[r²SCAN] orthorhombic Ga6AlPSb6 [Imm2], -1% equibiaxial strain in (001): mh* (harmonic average over directions) = 0.188 m_0, total energy per atom referenced to zero strain = 1.711 meV per atom, direction-averaged in-plane stress σip (positive for tension) = -1.014 GPa
[r²SCAN] triclinic C4H24F12N12Zr2 [P-1] (remark: doubtful: the cell may not be fully relaxed): mh* (harmonic average over directions) = 5.017 m_0
[PBEsol] Ca3WO6 [P21/c], -1.2% uniaxial strain along [100] (remark: doubtful): mh* (harmonic average over directions) = 4.027 m_0
[rev-vdW-DF2] triclinic C34H20F4O2 [P-1] (remark: doubtful): mh* (harmonic average over directions) = 2.177 m_0
[LDA] rhombohedral SnGeSc4Te8 [R3m]: mh* (harmonic average over directions) = 0.754 m_0
[r²SCAN] SnGe5SeTe5 [Cm], +1.5% uniaxial strain along [001]: mh* (harmonic average over directions) = 0.305 m_0, total energy per atom referenced to zero strain = 1.066 meV per atom, stress along the uniaxial loading direction (positive for tension) = 0.795 GPa
[r2SCAN+D3(BJ)] triclinic C4H4N2O3 [P-1], at 3 GPa: mh* (harmonic average over directions) = 2.888 m_0
[rev-vdW-DF2] Sr2MgBr6 [C2/m]: mh* (harmonic average over directions) = 1.414 m_0, shear modulus (VRH average) = 12.76 GPa, Young's modulus E in the Hill approximation = 32.68 GPa, isotropic Poisson ratio (VRH) = 0.281
[PBEsol] monoclinic K3AsP2 [C2/c], +0.8% uniaxial strain parallel to [100] (remark: doubtful): mh* (harmonic average over directions) = 2.583 m_0
[PBEsol] InGa5P2As4 [Pm], +2.4% biaxial strain in the (001) plane, other dimensions held (remark: doubtful: the gap is so narrow that the bands may be inverted): mh* (harmonic average over directions) = 0.280 m_0
[optB88-vdW] tetragonal KLiSn4Cl10 [I422]: mh* (harmonic average over directions) = 1.264 m_0
[r²SCAN] trigonal BaVAsO6 [P312]: mh* (harmonic average over directions) = 2.044 m_0
[GLLB-SC] monoclinic Ba2BiTaO6, +3% equibiaxial strain in (010): mh* (harmonic average over directions) = 0.482 m_0
[r²SCAN] Tl2YBiS4 [P2/m]: mh* (harmonic average over directions) = 0.449 m_0, shear modulus (VRH average) = 26.01 GPa, Young's modulus E in the Hill approximation = 66.13 GPa, isotropic Poisson ratio (VRH) = 0.271, vL (polycrystal) = 3.580 km/s
[r²SCAN] KAlSTe [I212121], on the lattice of AgAlSTe: mh* (harmonic average over directions) = 1.162 m_0
[r2SCAN+D3(BJ)] monoclinic C8H2Cl4O4 [C2/m], at 1.5 GPa (remark: doubtful: two programs disagree under rVV10): mh* (harmonic average over directions) = 3.606 m_0
[r²SCAN] orthorhombic Ag2CdGeSSe3 [Aem2]: mh* (harmonic average over directions) = 0.213 m_0, energy difference ΔE with respect to the Cm ordered configuration = 1.042 meV per atom
[r²SCAN] rhombohedral Pb2STe [R3m]: mh* (harmonic average over directions) = 0.163 m_0
[r2SCAN+D3(BJ)] Ca3Y3As2PS3 [Cm]: mh* (harmonic average over directions) = 0.423 m_0
[vdW-DF2] orthorhombic C2H3As [Cmc2_1]: mh* (harmonic average over directions) = 1.862 m_0
[HSE06+D3] tetragonal carbon tet [I-42m] (remark: doubtful): mh* (harmonic average over directions) = 2.975 m_0
[LAK] α-silver gallate: mh* (harmonic average over directions) = 0.936 m_0
[r2SCAN+D3(BJ)] Hf3TiS8 [R-3m]: mh* (harmonic average over directions) = 0.727 m_0, shear modulus (VRH average) = 21.48 GPa, Young's modulus E in the Hill approximation = 54.55 GPa, stiffness matrix element C11 = 151.7 GPa, stiffness matrix element C12 = 29.50 GPa
[HSE06] triclinic Cs2H2SSe [P-1] (remark: doubtful): mh* (harmonic average over directions) = 1.173 m_0
[LDA] monoclinic C7H4I2Se [P2_1/m] (remark: doubtful): mh* (harmonic average over directions) = 1.335 m_0
[revTPSS] tetragonal Mg3Hg2S4Se [I-4m2]: mh* (harmonic average over directions) = 0.448 m_0
[PBEsol] triclinic TiTeSe4O12 [P-1] (remark: doubtful): mh* (harmonic average over directions) = 1.545 m_0
[r2SCAN+rVV10] C5H5NO3S [P21/c], at 6 GPa (remark: doubtful): mh* (harmonic average over directions) = 4.169 m_0
[r²SCAN] orthorhombic MgZnNa4Si2Se8 [Amm2] (remark: doubtful): mh* (harmonic average over directions) = 1.071 m_0
[LDA] 6H-carborundum, [1-100]–[11-20] shear strain: +2.25%: mh* (harmonic average over directions) = 0.699 m_0, median energy of optical transitions = 7.307 eV, total energy per atom referenced to zero strain = 3.145 meV per atom, tangential stress = 4.381 GPa [observed: unstrained SiC (6H, P63mc): hole mass = 1 m_e (single overall value)]
[r²SCAN] AuRhS2 [P2/c]: mh* (harmonic average over directions) = 0.221 m_0, shear modulus (VRH average) = 39.29 GPa, Young's modulus E in the Hill approximation = 105.8 GPa, isotropic Poisson ratio (VRH) = 0.347, vL (polycrystal) = 4.531 km/s
[r²SCAN] monoclinic BaTa2S6 [C2/m], (100) biaxial strain, ε∥ = +2%, ε⊥ = 0 (remark: doubtful): mh* (harmonic average over directions) = 0.655 m_0